Calculated properties

A native Al interstitial (Al_{i}) in alpha-alumina (charge -2, spin 1/2, about C3 symmetry, nucleus: O with 4 Al at 1.83 to 2.00 Å, 2.75 Å from the atom with the most spin, mean of 3 alike) was studied in r2SCAN on HSE06 geometries (remark: the state is in doubt; in a test radical the isotropic part was over 25% off the all-electron value), where its isotropic ¹⁷O hyperfine coupling a equals -2.39 MHz and its axial ¹⁷O hyperfine coupling b (A∥ = a + 2b) equals -0.62 MHz. Within PBEsol on HSE06 geometries, Sn substituting for Hf (Sn_{Hf}) in monoclinic hafnium oxide (P2_1/c) (charge -1, spin 1/2, about C1 symmetry, nucleus: O with 2 Hf at 2.01 to 2.10 Å and 1 Sn at 2.06 Å, 2.06 Å from the atom with the most spin) (remark: this charge is never the stable one) is found to have an isotropic ¹⁷O hyperfine coupling a of -57.1 MHz, an axial ¹⁷O hyperfine coupling b (A∥ = a + 2b) of -9.21 MHz, a quadrupole coupling eQVzz/h of ¹⁷O of -2.00 MHz and a net spin on the atom (in its Voronoi cell) of 0.063 electrons.